{"formula": "Ru substituting for Cu at the coincidence interface of Al-terminated θ-CuAl2(001) with N-terminated WC-type TaN(0001)", "case": "preferred site, area per solute 1.08 nm², surface cell ratio 3:15, relative rotation 15°, residual TaN strain 0.1% / -3.7%", "xc": "r²SCAN", "remark": "an idealized interface, with no sites tried inside the TaN", "distance from the Ru solute to the nearest Al atom [Å]": 2.53, "distance from the Ru solute to the nearest Cu atom [Å]": 2.54, "Ru solute Voronoi volume [Å³]": 14.0}